With r2SCAN-D4//ωB97X-D3(BJ), we obtain for the gas-phase dissociative ionization e⁻ + SnMe2(tBu) → SnMe2 + tBu⁺ + 2 e⁻ (remark: not checked against measurements) a 0 K thermochemical threshold energy of 7.95 eV. With B2GP-PLYP-D3(BJ)//ωB97X-D3(BJ), we obtain for the gas-phase ion-pair formation e⁻ + PtCp(OH) → Pt(OH)⁻ + Cp⁺ + e⁻ (remark: not checked against measurements) a 0 K thermochemical threshold energy of 10.01 eV. Calculations on the gas-phase dissociative ionization e⁻ + P(iPr)Cl2 → PCl2⁺ + iPr + 2 e⁻ with B2GP-PLYP-D3(BJ)//ωB97X-D3(BJ) (remark: not checked against measurements) yield a 0 K thermochemical threshold energy of 11.36 eV. With ωB97M-V//ωB97X-D3(BJ), we obtain for the gas-phase dissociative electron attachment e⁻ + PMe2(OSiMe3) → PMe(OSiMe3)⁻ + CH3 (remark: not checked against measurements) a 0 K thermochemical threshold energy of 2.47 eV. Calculations on the gas-phase dissociative electron attachment e⁻ + GaH2(NEtMe) → GaH(NEtMe)⁻ + H with r2SCAN-D4//ωB97X-D3(BJ) (remark: not checked against measurements) yield a 0 K thermochemical threshold energy of 2.10 eV. Calculations on the gas-phase ion-pair formation e⁻ + ZrCl2(OMe) → ZrCl(OMe)⁺ + Cl⁻ + e⁻ with PBE0-D3(BJ)//ωB97X-D3(BJ) (remark: not checked against measurements) yield a 0 K thermochemical threshold energy of 8.24 eV. With CCSD(T)//ωB97X-D3(BJ), we obtain for the gas-phase dissociative electron attachment e⁻ + GeCl3Br → GeCl2Br + Cl⁻ (remark: not checked against measurements) a 0 K thermochemical threshold energy of 0.26 eV. With CCSD(T)//ωB97X-D3(BJ), we obtain for N atom loss on electron ionization of gaseous CH₂FCN leaving a rearranged CH₂FC⁺ cation and 2 free electrons (parent molecule: fluoroacetonitrile) a 0 K thermochemical threshold energy of 15.47 eV. With r2SCAN-D4//ωB97X-D3(BJ), we obtain for the gas-phase dissociative ionization e⁻ + Ga(EtCp)Me2 → GaMe2 + EtCp⁺ + 2 e⁻ (remark: not checked against measurements; a ground state's spin is unsure) a 0 K thermochemical threshold energy of 10.53 eV. With B2GP-PLYP-D3(BJ)//ωB97X-D3(BJ), we obtain for the gas-phase dissociative ionization e⁻ + SnMe(NMe2)3 → SnMe(NMe2)2 + NMe2⁺ + 2 e⁻ (remark: not checked against measurements; a ground state's spin is unsure; the ion is taken intact, though it has a lower isomer) a 0 K thermochemical threshold energy of 11.36 eV. With B2GP-PLYP-D3(BJ)//ωB97X-D3(BJ), we obtain for the loss of H⁻ from GaHI₂ on gas-phase electron attachment to leave neutral GaI₂ (remark: not checked against measurements) a 0 K thermochemical threshold energy of 2.43 eV. Calculations on the gas-phase dissociative electron attachment e⁻ + SnCl2(NH3) → SnCl2⁻ + NH3 with ωB97M-V//ωB97X-D3(BJ) (remark: not checked against measurements) yield a 0 K thermochemical threshold energy of -0.69 eV. With CCSD(T)//ωB97X-D3(BJ), we obtain for CH₂⁻ formation from gaseous CF₃CH₂ by electron-induced ion-pair dissociation, leaving CF₃⁺ (parent molecule: 2,2,2-trifluoroethyl radical) (remark: not checked against measurements) a 0 K thermochemical threshold energy of 12.98 eV. With ωB97M-V//ωB97X-D3(BJ), we obtain for the gas-phase dissociative electron attachment e⁻ + SiMe2(OH) → SiMe(OH) + CH3⁻ (remark: not checked against measurements) a 0 K thermochemical threshold energy of 2.05 eV. With B2GP-PLYP-D3(BJ)//ωB97X-D3(BJ), we obtain for the gas-phase ion-pair formation e⁻ + W(iPr)Cl5 → W(iPr)Cl4⁺ + Cl⁻ + e⁻ (remark: not checked against measurements; a ground state's spin is unsure) a 0 K thermochemical threshold energy of 6.39 eV. Calculations on the gas-phase dissociative ionization e⁻ + GaMe3(PMe3) → GaMe2(PMe3) + CH3⁺ + 2 e⁻ with r2SCAN-D4//ωB97X-D3(BJ) (remark: not checked against measurements) yield a 0 K thermochemical threshold energy of 13.10 eV. Calculations on the gas-phase electron-impact dissociative ionization e + InH(NH₂)₂ → In(NH₂)₂⁺ + H + 2e with CCSD(T)//ωB97X-D3(BJ) (remark: not checked against measurements) yield a 0 K thermochemical threshold energy of 9.74 eV. Calculations on the gas-phase ion-pair dissociation e⁻ + IrH₂Cl → IrH₂⁺ + Cl⁻ + e⁻ with CCSD(T)//ωB97X-D3(BJ) (remark: not checked against measurements) yield a 0 K thermochemical threshold energy of 8.64 eV. With CCSD(T)//ωB97X-D3(BJ), we obtain for the gas-phase dissociative electron attachment e⁻ + SOF → SF + O⁻ (remark: not checked against measurements) a 0 K thermochemical threshold energy of 3.90 eV. With CCSD(T)//ωB97X-D3(BJ), we obtain for the gas-phase dissociative electron attachment e⁻ + POF2 → PF2⁻ + O (remark: not checked against measurements) a 0 K thermochemical threshold energy of 4.37 eV. Calculations on the gas-phase dissociative ionization e⁻ + AlCl2(OMe) → AlCl(OMe) + Cl⁺ + 2 e⁻ with B2GP-PLYP-D3(BJ)//ωB97X-D3(BJ) (remark: not checked against measurements) yield a 0 K thermochemical threshold energy of 17.85 eV. Calculations on the gas-phase dissociative electron attachment e⁻ + Te(NH2)(NEtMe) → Te(NEtMe)⁻ + NH2 with B2GP-PLYP-D3(BJ)//ωB97X-D3(BJ) (remark: not checked against measurements) yield a 0 K thermochemical threshold energy of 0.57 eV. Calculations on the loss of Br⁻ from FeBr(CO)₄ on gas-phase electron attachment to leave neutral Fe(CO)₄ with PBE0-D3(BJ)//ωB97X-D3(BJ) (remark: not checked against measurements; a ground state's spin is unsure) yield a 0 K thermochemical threshold energy of -0.61 eV. With ωB97M-V//ωB97X-D3(BJ), we obtain for the gas-phase dissociative ionization e⁻ + OiPr → MeCHO + CH3⁺ + 2 e⁻ (parent molecule: isopropoxyl radical) (remark: not checked against measurements) a 0 K thermochemical threshold energy of 10.03 eV.